With r²SCAN+rVV10, we obtain for a free-standing (011) film of 5 cation layers cut from polar orthorhombic (Pmn21) HfO2 (indexed on a 3.4 × 5.1 × 3.8 Å cell, with 2 × (O replaced by 2 F) on each face per 43 Å² cell, faces named by its polarization as cut) (remark: not checked against measurements; the film left that phase as it relaxed, and what it became depends on the search) an interlayer relaxation between cation layers 1 and 2 relative to the bulk (numbered from the positive polar surface) of 1.4 %, an interlayer relaxation between cation layers 2 and 3 relative to the bulk (numbered from the positive polar surface) of 2.5 %, an interlayer relaxation between cation layers 3 and 4 relative to the bulk (numbered from the positive polar surface) of 2.5 % and an interlayer relaxation between cation layers 4 and 5 relative to the bulk (numbered from the positive polar surface) of 1.4 %.

With r²SCAN with half a core hole, we obtain for an O atom (of a hydroxyl; neighbours Zn at 1.98 Å (which has 4 O), Zn at 2.07 Å (5 O), Zn at 2.40 Å (5 O); H at 0.977 Å; 0.98 Å from the defect) at interstitial H (charge +1; as a hydroxyl; nearest metals Zn at 2.4 Å, Zn at 2.5 Å, Zn at 2.6 Å, Zn at 2.8 Å and Zn at 2.8 Å) in amorphous Ga-Zn-O with Ga:Zn = 1:5 (1 eV broadening, energy scale calibrated to ZnO's measured peak) (remark: such values missed their lab check; a learned potential made the glass) an oxygen K-edge absorption peak energy (5th of 5 peaks) of 546.5 eV.